DFT results

Calculations on Cs2KCrBr6 (Fm-3m, no. 225) with r2SCAN+rVV10 (remark: doubtful: it includes the strain energy of another functional's geometry) yield an E_form of -1.86 eV atom⁻¹. Calculations on Hf3Co2Si2Ge (Cmc2_1, no. 36) with PBEsol yield an E_form of -0.83 eV atom⁻¹.